Calculated properties

Calculations on Cu3Hg2Ga3Ge4Te16 in P-4, No. 81 (temperature: 300) with r²SCAN yield a lattice thermal conductivity along the most conductive direction at room temperature (BTE, r2SCAN) of 1.64 W/m-K, a direction-averaged phonon thermal conductivity of the isotopically pure crystal at room temperature from the Boltzmann transport equation with r2SCAN of 1.46 W/m-K, a Γ_4ph/Γ_total of heat-carrying phonons at room temperature (r2SCAN, BTE) of 14.1 %, a phonon mean free path at 50% cumulative lattice thermal conductivity at room temperature (BTE, r2SCAN) of 69.8 nm, a phononic thermal conductivity κ_ph parallel to the crystallographic a axis at room temperature from the BTE at the r2SCAN level of 1.35 W/m-K and a lattice thermal conductivity along the b axis at room temperature (BTE, r2SCAN) of 1.35 W/m-K. With r²SCAN, we obtain for HfSnO4 in Cmmm (temperature: 300, grain: 1000) a lattice thermal conductivity along the most conductive direction at room temperature (BTE, r2SCAN) of 46.34 W/m-K, a direction-averaged phonon thermal conductivity of the isotopically pure crystal at room temperature from the Boltzmann transport equation with r2SCAN of 33.44 W/m-K, a Γ_4ph/Γ_total of heat-carrying phonons at room temperature (r2SCAN, BTE) of 3.9 %, a phonon mean free path at 50% cumulative lattice thermal conductivity at room temperature (BTE, r2SCAN) of 75.0 nm, a phononic thermal conductivity κ_ph parallel to the crystallographic a axis at room temperature from the BTE at the r2SCAN level of 25.24 W/m-K and a lattice thermal conductivity along the b axis at room temperature (BTE, r2SCAN) of 26.88 W/m-K. Experiment gives SnO2 (rutile, P42/mnm) a thermal conductivity of 55 W/(m K) (in the basal plane). Calculations on α-PbO2-type SnO2 in Pbcn, No. 60 (temperature: 300) with r²SCAN yield a lattice thermal conductivity along the most conductive direction at room temperature (BTE, r2SCAN) of 31.28 W/m-K, a direction-averaged phonon thermal conductivity of the isotopically pure crystal at room temperature from the Boltzmann transport equation with r2SCAN of 29.08 W/m-K, a Γ_4ph/Γ_total of heat-carrying phonons at room temperature (r2SCAN, BTE) of 2.5 %, a phonon mean free path at 50% cumulative lattice thermal conductivity at room temperature (BTE, r2SCAN) of 96.5 nm, a phononic thermal conductivity κ_ph parallel to the crystallographic a axis at room temperature from the BTE at the r2SCAN level of 27.58 W/m-K and a lattice thermal conductivity along the b axis at room temperature (BTE, r2SCAN) of 25.12 W/m-K. With r2SCAN+rVV10, we obtain for ZnCo2Se4 in Fd-3m, No. 227 (temperature: 300) a lattice thermal conductivity along the most conductive direction at room temperature (BTE, r2SCAN) of 15.23 W/m-K, a direction-averaged phonon thermal conductivity of the isotopically pure crystal at room temperature from the Boltzmann transport equation with r2SCAN of 15.78 W/m-K, a Γ_4ph/Γ_total of heat-carrying phonons at room temperature (r2SCAN, BTE) of 4.0 %, a phonon mean free path at 50% cumulative lattice thermal conductivity at room temperature (BTE, r2SCAN) of 152.8 nm, a phononic thermal conductivity κ_ph parallel to the crystallographic a axis at room temperature from the BTE at the r2SCAN level of 15.23 W/m-K and a lattice thermal conductivity along the b axis at room temperature (BTE, r2SCAN) of 15.23 W/m-K. With r²SCAN, we obtain for BeNb2SiO8 in I-4m2, No. 119 (temperature: 300) a lattice thermal conductivity along the most conductive direction at room temperature (BTE, r2SCAN) of 10.96 W/m-K, a direction-averaged phonon thermal conductivity of the isotopically pure crystal at room temperature from the Boltzmann transport equation with r2SCAN of 10.15 W/m-K, a Γ_4ph/Γ_total of heat-carrying phonons at room temperature (r2SCAN, BTE) of 5.4 %, a phonon mean free path at 50% cumulative lattice thermal conductivity at room temperature (BTE, r2SCAN) of 31.4 nm, a phononic thermal conductivity κ_ph parallel to the crystallographic a axis at room temperature from the BTE at the r2SCAN level of 10.96 W/m-K and a lattice thermal conductivity along the b axis at room temperature (BTE, r2SCAN) of 10.96 W/m-K. When CuAlO2 (R-3m) is measured, the thermal conductivity is 3.5 W/(m K) (delafossite, 298 K, bulk material). Calculations on delafossite CuAlO2 in R-3m, No. 166 (temperature: 300) with r²SCAN yield a lattice thermal conductivity along the most conductive direction at room temperature (BTE, r2SCAN) of 72.66 W/m-K, a direction-averaged phonon thermal conductivity of the isotopically pure crystal at room temperature from the Boltzmann transport equation with r2SCAN of 62.67 W/m-K, a Γ_4ph/Γ_total of heat-carrying phonons at room temperature (r2SCAN, BTE) of 10.1 %, a phonon mean free path at 50% cumulative lattice thermal conductivity at room temperature (BTE, r2SCAN) of 80.9 nm and a phonon thermal conductivity along the c axis at room temperature from r2SCAN Boltzmann transport calculations of 72.66 W/m-K. Calculations on monoclinic AlNbO4 in C2/m, No. 12 with r²SCAN yield a lattice thermal conductivity along the most conductive direction at room temperature (BTE, r2SCAN) of 21.16 W/m-K and a κ_lat/α_linear (r2SCAN, 300 K) of 4.92 MW/m. With r2SCAN+rVV10, we obtain for RuOs3Ge4 in R3, No. 146 (temperature: 300) a lattice thermal conductivity along the most conductive direction at room temperature (BTE, r2SCAN) of 8.77 W/m-K, a direction-averaged phonon thermal conductivity of the isotopically pure crystal at room temperature from the Boltzmann transport equation with r2SCAN of 8.34 W/m-K, a Γ_4ph/Γ_total of heat-carrying phonons at room temperature (r2SCAN, BTE) of 5.0 %, a phonon mean free path at 50% cumulative lattice thermal conductivity at room temperature (BTE, r2SCAN) of 49.9 nm, a phononic thermal conductivity κ_ph parallel to the crystallographic a axis at room temperature from the BTE at the r2SCAN level of 7.91 W/m-K and a lattice thermal conductivity along the b axis at room temperature (BTE, r2SCAN) of 7.91 W/m-K. With r²SCAN, we obtain for ZnGa2SnN4 in I-4, No. 82 (temperature: 300) a lattice thermal conductivity along the most conductive direction at room temperature (BTE, r2SCAN) of 63.94 W/m-K, a direction-averaged phonon thermal conductivity of the isotopically pure crystal at room temperature from the Boltzmann transport equation with r2SCAN of 70.90 W/m-K, a Γ_4ph/Γ_total of heat-carrying phonons at room temperature (r2SCAN, BTE) of 3.7 %, a phonon mean free path at 50% cumulative lattice thermal conductivity at room temperature (BTE, r2SCAN) of 309.0 nm, a phononic thermal conductivity κ_ph parallel to the crystallographic a axis at room temperature from the BTE at the r2SCAN level of 62.88 W/m-K and a lattice thermal conductivity along the b axis at room temperature (BTE, r2SCAN) of 62.88 W/m-K. Calculations on Ba4SnP4 in P-43n, No. 218 (temperature: 300) with r2SCAN+rVV10 yield a lattice thermal conductivity along the most conductive direction at room temperature (BTE, r2SCAN) of 1.55 W/m-K, a direction-averaged phonon thermal conductivity of the isotopically pure crystal at room temperature from the Boltzmann transport equation with r2SCAN of 1.56 W/m-K, a Γ_4ph/Γ_total of heat-carrying phonons at room temperature (r2SCAN, BTE) of 5.6 %, a phonon mean free path at 50% cumulative lattice thermal conductivity at room temperature (BTE, r2SCAN) of 121.2 nm, a phononic thermal conductivity κ_ph parallel to the crystallographic a axis at room temperature from the BTE at the r2SCAN level of 1.55 W/m-K and a lattice thermal conductivity along the b axis at room temperature (BTE, r2SCAN) of 1.55 W/m-K. Calculations on BiCd2SbI4 in P2/m, No. 10 (temperature: 300) with r2SCAN+rVV10 yield a lattice thermal conductivity along the most conductive direction at room temperature (BTE, r2SCAN) of 1.42 W/m-K, a direction-averaged phonon thermal conductivity of the isotopically pure crystal at room temperature from the Boltzmann transport equation with r2SCAN of 0.99 W/m-K, a Γ_4ph/Γ_total of heat-carrying phonons at room temperature (r2SCAN, BTE) of 12.5 %, a phonon mean free path at 50% cumulative lattice thermal conductivity at room temperature (BTE, r2SCAN) of 11.6 nm, a phononic thermal conductivity κ_ph parallel to the crystallographic a axis at room temperature from the BTE at the r2SCAN level of 1.26 W/m-K and a lattice thermal conductivity along the b axis at room temperature (BTE, r2SCAN) of 1.42 W/m-K. With r²SCAN, we obtain for Ba4ZrSb4 in P-1, No. 2 (temperature: 300) a lattice thermal conductivity along the most conductive direction at room temperature (BTE, r2SCAN) of 0.55 W/m-K, a direction-averaged phonon thermal conductivity of the isotopically pure crystal at room temperature from the Boltzmann transport equation with r2SCAN of 0.47 W/m-K, a Γ_4ph/Γ_total of heat-carrying phonons at room temperature (r2SCAN, BTE) of 16.1 %, a phonon mean free path at 50% cumulative lattice thermal conductivity at room temperature (BTE, r2SCAN) of 5.4 nm, a phononic thermal conductivity κ_ph parallel to the crystallographic a axis at room temperature from the BTE at the r2SCAN level of 0.49 W/m-K and a lattice thermal conductivity along the b axis at room temperature (BTE, r2SCAN) of 0.47 W/m-K. Calculations on cristobalite-type BPO4 in I-4 (temperature: 300) with r²SCAN yield a lattice thermal conductivity along the most conductive direction at room temperature (BTE, r2SCAN) of 57.44 W/m-K, a direction-averaged phonon thermal conductivity of the isotopically pure crystal at room temperature from the Boltzmann transport equation with r2SCAN of 54.92 W/m-K, a Γ_4ph/Γ_total of heat-carrying phonons at room temperature (r2SCAN, BTE) of 8.0 %, a phonon mean free path at 50% cumulative lattice thermal conductivity at room temperature (BTE, r2SCAN) of 52.8 nm, a phononic thermal conductivity κ_ph parallel to the crystallographic a axis at room temperature from the BTE at the r2SCAN level of 57.44 W/m-K and a lattice thermal conductivity along the b axis at room temperature (BTE, r2SCAN) of 57.44 W/m-K. With r2SCAN+D4, we obtain for MoO3-II in P2_1/m, No. 11 (temperature: 300) a lattice thermal conductivity along the most conductive direction at room temperature (BTE, r2SCAN) of 12.44 W/m-K, a direction-averaged phonon thermal conductivity of the isotopically pure crystal at room temperature from the Boltzmann transport equation with r2SCAN of 8.21 W/m-K, a Γ_4ph/Γ_total of heat-carrying phonons at room temperature (r2SCAN, BTE) of 11.3 %, a phonon mean free path at 50% cumulative lattice thermal conductivity at room temperature (BTE, r2SCAN) of 15.4 nm, a phononic thermal conductivity κ_ph parallel to the crystallographic a axis at room temperature from the BTE at the r2SCAN level of 9.45 W/m-K and a lattice thermal conductivity along the b axis at room temperature (BTE, r2SCAN) of 12.44 W/m-K. Calculations on BaSrHgGe in P4/nmm, No. 129 with r²SCAN yield a lattice thermal conductivity along the most conductive direction at room temperature (BTE, r2SCAN) of 0.68 W/m-K. With r²SCAN, we obtain for MgGa2GeN4 in Pmn2_1, No. 31 (temperature: 300, grain: 20) a lattice thermal conductivity along the most conductive direction at room temperature (BTE, r2SCAN) of 97.84 W/m-K, a direction-averaged phonon thermal conductivity of the isotopically pure crystal at room temperature from the Boltzmann transport equation with r2SCAN of 100.39 W/m-K, a Γ_4ph/Γ_total of heat-carrying phonons at room temperature (r2SCAN, BTE) of 2.5 %, a phonon mean free path at 50% cumulative lattice thermal conductivity at room temperature (BTE, r2SCAN) of 470.7 nm, a phononic thermal conductivity κ_ph parallel to the crystallographic a axis at room temperature from the BTE at the r2SCAN level of 92.05 W/m-K and a lattice thermal conductivity along the b axis at room temperature (BTE, r2SCAN) of 90.03 W/m-K.